r2SCAN+rVV10 predicts that Mg2HgS3 (space group Fdd2) has a modulus of rigidity of 18 GPa and a Young's modulus E of 49 GPa.
r2SCAN meta-GGA predicts that Cs2SiS3 (space group C2/m) has an E_f of -1.34 eV per atom.
r2SCANh gives diantimony trioxide (space group Pccn) a total magnetic moment per atom of 0.00 Bohr magnetons per atom.
r2SCAN meta-GGA gives NaCu3Te2 (space group R-3m) a cell volume per atom of 20.6 Å³/atom.
r2SCAN meta-GGA predicts that an orthorhombic disilver selenide(001) slab has an E_vac − E_F of 5.14 eV.
a learned potential gives TiNiIr2 (space group P4/mmm) (pair: Ir Ni) a lowest two-atom swap energy from a machine-learned potential (MLIP-relaxed cells, no DFT relaxation) of 0.10 eV and a MLIP energy of the most stable alternative ordering relative to the crystal (smallest cells, or any cell if clearly below the crystal, relaxed with the MLIP but not DFT) of -5 meV/atom.
HSE06 hybrid DFT predicts that β-GaO(OH) (space group Pmn21) has a calculated E_g of 5.16 eV. In the lab, GaO(OH) (α, Pnma) shows an optical gap of 5.27 eV (direct allowed transition, sol-gel dip-coated film on quartz, UV-VIS absorption).
r2SCAN+DMFT at 600 K with a fixed double counting, paramagnetic, with an assumed rate for phonons predicts that CoNi2B (space group Pnma) has a ρ_DMFT(600 K) of 77 μΩ·cm.
r2SCAN meta-GGA gives Ba3PdIn2 (space group C2/c) a total magnetic moment per atom of 0.00 Bohr magnetons per atom.
r2SCAN meta-GGA predicts that calcite-type gallium orthoborate has a κ_ph,a (300 K, r2SCAN BTE) of 16.91 W m⁻¹ K⁻¹, a b-axis κ_l at room temperature obtained by solving the BTE with the r²SCAN functional of 16.91 W m⁻¹ K⁻¹, a c-axis phonon thermal conductivity κ_ph at room temperature (Boltzmann transport equation, r²SCAN meta-GGA) of 17.51 W m⁻¹ K⁻¹, a mean free path above which phonons carry half of the heat at room temperature (Boltzmann transport, r²SCAN) of 38.9 nm, an isotope-pure κ_ph at room temperature, averaged over directions (BTE, r2SCAN) of 17.45 W m⁻¹ K⁻¹ and a four-phonon scattering fraction for heat-carrying modes at room temperature from the Boltzmann transport equation with r2SCAN of 2.9 %.
optB86b-vdW predicts that Y3C2 (space group P-3m1) has a cell volume per atom of 20.5 Å³/atom.
harmonic phonons in HSE06 (as a correction to r2SCAN's) gives zinc-blende Ge0.5Si0.5 (space group F-43m) an average phonon frequency (HSE06) of 267 cm⁻¹, a vibrational zero-point energy (ZPE) with the HSE06 hybrid functional of 49.7 meV/atom, a phonon ω_min over cell-doubling q (HSE06, < 0 if imaginary) of 84 cm⁻¹, a highest HSE06 phonon frequency of 422 cm⁻¹, a HSE06 rms displacement of Ge along one axis at 0 K of 0.0397 Å and a HSE06 mean force constant of Ge of 207 N/m.